DFT results

Within GGA-PBEsol, ZnRuBaGe₂ (I4̄m2) is found to have a bulk modulus of 62 GPa. Within GGA-PBEsol, Hg₂MgSSe₂ (Cmc2₁) is found to have a bulk modulus of 52 GPa. Pd₃Ca₂ (Immm) was studied in PET-OMat-S (machine-learned potential), where its bulk modulus equals 70 GPa. Within optB88-vdW, ordered Cs₀.₅K₀.₅H (R3m) is found to have a bulk modulus of 13 GPa. Within GGA-PBEsol, ordered In₀.₅Ga₀.₅Se (Cc) is found to have a bulk modulus of 27 GPa. Within GGA-PBEsol, RbKTe (F4̄3m) is found to have a bulk modulus of 13 GPa. Within GGA-PBEsol, calcium chloride (Pbcn) is found to have a bulk modulus of 30 GPa. NbTiMo4 (Cmm2) was studied in SevenNet-l3i5 (machine-learned potential), where its bulk modulus equals 212 GPa. BiBaLi₂P (I4mm) was studied in PET-MAD-S 1.6 (machine-learned potential), where its bulk modulus equals 36 GPa. Within PET-MAD-S 1.6 (machine-learned potential), BaRbF₃ (R3c) is found to have a bulk modulus of 30 GPa. ZrNH (F4̄3m) was studied in PET-OMAD-S (machine-learned potential), where its bulk modulus equals 196 GPa. SrCl4 (P-1) was studied in GGA-PBEsol, where its bulk modulus equals 9 GPa. LaYPtRh (Amm2) was studied in GGA-PBEsol, where its bulk modulus equals 99 GPa. AlLa₃O (Pm3̄m) was studied in GGA-PBEsol, where its bulk modulus equals 74 GPa. Within PET-OMat-S (machine-learned potential), Ni2Ag2Zn (I4/mmm) is found to have a bulk modulus of 122 GPa. Ag₂Pt₅Pd (P2/m) was studied in PET-OMAD-S (machine-learned potential), where its bulk modulus equals 213 GPa.